First-principles data

NaK2Br3 (space group #71); rev-vdW-DF2 (remark: doubtful: it includes the strain energy of another functional's geometry); enthalpy of formation -1.90 eV per atom
KNaLiP (space group R3m); r²SCAN; enthalpy of formation -0.50 eV per atom
PdCo4 (space group #71); r²SCAN; enthalpy of formation 0.02 eV per atom
TiHf5S6 (space group #189); SCAN (remark: doubtful: it includes the strain energy of another functional's geometry); enthalpy of formation -1.67 eV per atom
Hf3S2Se3Te (space group Cm); r2SCAN+D3(BJ); enthalpy of formation -1.36 eV per atom
4H-stannic sulfide (space group #186); LDA (remark: doubtful: it includes the strain energy of another functional's geometry); enthalpy of formation -0.52 eV per atom; vs experimental value: SnS2 (P-3m1): formation enthalpy -167 kJ/mol (298 K)
AlMo4TiC2 (space group #187); HSE06; enthalpy of formation -0.16 eV per atom
InSc4N2S (space group #187); LDA; enthalpy of formation -1.83 eV per atom
AgPtTi (space group #107); RPA@r2SCAN; enthalpy of formation -0.51 eV per atom
Ca2BaI4Br2 (space group #5); PBEsol; enthalpy of formation -1.98 eV per atom
ZrTl2Cl4Br2 (space group #12); PET-OMAD-S (machine-learned potential); enthalpy of formation -1.45 eV per atom
TiRh2Pd (space group P4/mmm); r²SCAN; enthalpy of formation -0.63 eV per atom
NbZrTi2N4 (space group Pmm2); SCAN (remark: doubtful: it includes the strain energy of another functional's geometry); enthalpy of formation -1.68 eV per atom
Cd2K2SSe2 (space group #12); PBEsol; enthalpy of formation -0.88 eV per atom
ZnGeO3 (zinc metagermanate) (space group #155); r2SCAN+rVV10; enthalpy of formation -1.77 eV per atom
ordered Ba0.5Sr0.5PtAs (space group #164); MACE-MPA-0 (machine-learned potential); enthalpy of formation -1.00 eV per atom
ordered RaBa0.5Sr1.5Se3 (space group #8); r²SCAN; enthalpy of formation -2.31 eV per atom
HgZn3SeTe3 (space group Amm2); r²SCAN; enthalpy of formation -0.48 eV per atom
Ta4SbC2As (space group P-6m2); SOGGA; enthalpy of formation -0.54 eV per atom
IrAgS2 (space group #160); RPA@r2SCAN; enthalpy of formation -0.28 eV per atom
Ca3MgSe4 (space group Pm-3m); r²SCAN; enthalpy of formation -2.06 eV per atom
Rh2W3Ta (space group #65); PET-OMat-S (machine-learned potential); enthalpy of formation -0.10 eV per atom
AlRu5 (space group #187); HSE06 (remark: doubtful: it includes the strain energy of another functional's geometry); enthalpy of formation -0.14 eV per atom
Pd2NbCd (space group #123); vdW-DF-C09; enthalpy of formation -0.38 eV per atom